PBEsol ΔSCF on r2SCAN geometries predicts that S on Si's site next to Te on Si's site in diamond cubic Si (Fd-3m) (charge 0, atom: S with 3 Si at 2.31 Å, part of the defect) (remark: such values missed their lab check, which had only other elements; one k-point can split like atoms by about 0.3 eV; less sure, as charge may have moved towards the hole) has a S 2p core-level binding energy shift relative to substitutional S on the Si site in charge state 0 of -0.66 eV. PBEsol ΔSCF on r2SCAN geometries predicts that Ti incorporated on the W sublattice in 2H-WS2 (2H polytype, at the measured lattice, charge -2, atom: S with 1 Ti at 2.40 Å and 2 W at 2.40 Å, 2.4 Å from the defect) (remark: such values missed their lab check, which had only other elements) has a S 2p core-level shift (CLS) referenced to the ideal bulk crystal of -1.42 eV. PBEsol ΔSCF on r2SCAN geometries gives S incorporated on the O sublattice adjacent to Mg incorporated on the Si sublattice in low quartz (SiO2) (charge 0, atom: S with 1 O at 1.74 Å and 1 Si at 2.16 Å, part of the defect) (remark: such values missed their lab check, which had only other elements) a S 2p core-level binding energy shift relative to substitutional S on the O site in charge state 0 of 1.55 eV. PBEsol ΔSCF on r2SCAN geometries predicts that N incorporated on the S sublattice in 2H-MoS2 (P63/mmc, No. 194) (2H polytype, at the measured lattice, charge -1, atom: S with 3 Mo at 2.41 Å and 1 N at 2.74 Å, 2.7 Å from the defect) (remark: such values missed their lab check, which had only other elements) has a S 2p core-level shift (CLS) referenced to the ideal bulk crystal of -0.56 eV.